Calculated properties

PBEsol predicts that Mg substituting for Sn (next to 10 Nb and 2 Ta) in As1 Nb10 Sn3 Ta2 (Pmmm, No. 47) (substitution level 1/6) has a substitution energy of 2.02 eV.
PBEsol predicts that Cu substituting for Mn in Heusler MnCo2Sn (substitution level 1/8) has a lattice constant a of 5.896 Å, a mean distance from the doped site to its 8 nearest neighbours of 2.566 Å and a change in volume per atom of -0.225 %.
r2SCAN gives Ba substituting for Fr (next to 3 Cl and 3 H) in Cl2 Fr3 H1 (P-3m1, No. 164) (substitution level 1/12) a net spin moment of the cell of 0.999 μB and a largest spin moment on one atom of 0.059 μB.
r2SCAN predicts that C1 Fe1 Ga1 Mn2 (P4/mmm, No. 123) has a density of states within about 0.4 eV of the Fermi level of 0.451 states/eV per atom, a spin polarisation near the Fermi level of -27.34 % and a largest spin moment on one atom of 3.135 μB.
HSE12 predicts that the (010) face of As1 Ga2 P1 (P21/m, No. 11) (9.8 Å thick) has an electron affinity of 3.91 eV.
PBEsol predicts that the (100) face of B1 Cr1 W1 (Immm, No. 71) (4.6 Å thick) has a surface energy of 4.31 J/m².
HSE06 gives a neutral Y antisite on the Au site (next to 4 Al, 5 Au and 1 Y) in Al4 Au8 Y1 (P-1, No. 2) (26-atom cell, μi = μi(pure element)) (remark: doubtful: it includes the strain energy of another functional's geometry) a defect formation energy of -1.49 eV.
rMS-RPBEl predicts that Ta substituting for Ca in Ca2 Sr1 Zn9 (C2/m, No. 12) (substitution level 1/6) has a density of states within about 0.4 eV of the Fermi level of 0.456 states/eV per atom.
HSE06 gives Bi1 In2 Li1 S1 Se1 (Imm2, No. 44) a theoretical band gap of 0.00 eV.
HSE06 predicts that Bi substituting for Pt in Cl2 Pt1 Te1 (P21/m, No. 11) (substitution level 1/8) has a theoretical widest gap near the Fermi level of 1.034 eV, a theoretical gap between filled and empty levels of 1.034 eV, a net spin moment of the cell of 1 μB and a largest spin moment on one atom of 0.520 μB.
r2SCAN+rVV10 predicts that a neutral Te vacancy in SnSTe (Imma) (36-atom cell, from the pure elements) (remark: doubtful: it includes the strain energy of another functional's geometry) has a defect formation energy of 0.94 eV.
PBEsol+D3(BJ) gives a sheet of LiO2Cl (P42/ncm) (3 layers) a mean electron mass of 0.86 electron masses.